Within r2SCAN+rVV10, CuRbTeS3 [P213, cubic] is found to have a mass per unit volume of 3.42 g/cc, an energy relative to the most stable decomposition products of 33 meV atom⁻¹ and an atomization energy per atom of 3.29 eV atom⁻¹. Within Boltzmann equation in PET-MAD, on a structure that the potential relaxed and DFT didn't, Be2CaP2O8 [P-3, trigonal] (temperature: 300) is found to have a Tr(κL)/3 at 300 K (BTE, ML interatomic potential) of 10.49 W/mK, a maximum directional lattice thermal conductivity κ_lat at T = 300 K (BTE with MLIP force constants) of 11.59 W/mK, a LTC in the most thermally resistive direction at 300 K from the phonon Boltzmann equation with MLIP force constants of 8.28 W/mK, a κph anisotropy ratio (max/min, 300 K, MLFF + BTE) of 1.40, a MLIP-BTE average κ_lat at 300 K with no isotope scattering of 10.55 W/mK and a mode-averaged relative phonon linewidth ⟨Γ/ω⟩ (MLFF + BTE, 300 K) of 1.06 %. Ta2AgNaO6 [R3, rhombohedral] was studied in Meep, on r2SCAN with the gap of HSE06, where its wire-grid polarisation extinction ratio for 193 nm light equals 37.1 dB and its wire-grid polarizer transmittance at 193 nm equals 24 %. Within DFT-r2SCAN, Al10Li9O19 [R3, rhombohedral] is found to have a net spin moment of 0.00 Bohr magnetons per atom.